First-principles data

| compound | space group | functional | result |
|---|---|---|---|
| Ca₂Au₉Zn₂Sn | C222 | DFT-r2SCAN | average Ca Bader charge 1.48 e; average Au Bader charge -0.53 e; average Zn Bader charge 0.56 e; average Sn Bader charge 0.69 e |
| LiTcO₄ (lithium pertechnetate) | P1̄ | DFT-r2SCAN | average Li Bader charge 0.92 e; average Tc Bader charge 2.63 e; average O Bader charge -0.89 e |